Calculated properties

| crystal | case | method | remark | bond dissociation energy at 0 K [eV] |
|---|---|---|---|---|
| gas-phase dissociation GaH(NEtMe) → GaH + NEtMe | - | PBE0-D3(BJ)//ωB97X-D3(BJ) | not checked against measurements | 1.61 |
| gas-phase dissociation BMe(OH) → B(OH) + CH3 | - | PBE0-D3(BJ)//ωB97X-D3(BJ) | not checked against measurements | 2.62 |
| gas-phase dissociation SnMe(NMe2)3 → SnMe(NMe2)2 + NMe2 | - | B2GP-PLYP-D3(BJ)//ωB97X-D3(BJ) | not checked against measurements | 2.55 |
| Co(CO)2(NO)(N2)(g) dissociating to Co(CO)2(NO)(g) and N2(g) | - | B2GP-PLYP-D3(BJ)//ωB97X-D3(BJ) | not checked against measurements | 0.68 |
| gas-phase ICl2 fragmenting into ICl and atomic chlorine | - | PBE0-D3(BJ)//ωB97X-D3(BJ) | not checked against measurements | 1.10 |
| the gas-phase dissociation GeH2(NH3) → GeH(NH3) + H | - | B2GP-PLYP-D3(BJ)//ωB97X-D3(BJ) | not checked against measurements | 2.94 |
| gas-phase SiF2I2 fragmenting into SiF2I and atomic iodine | - | CCSD(T)//ωB97X-D3(BJ) | not checked against measurements | 3.14 |
| the gas-phase dissociation Rh(Me-amd)2 → Rh(Me-amd) + Me-amd | Me-amd: N,N'-dimethylacetamidinato | B2GP-PLYP-D3(BJ)//ωB97X-D3(BJ) | not checked against measurements; a ground state's spin is unsure; spin-contaminated | 4.22 |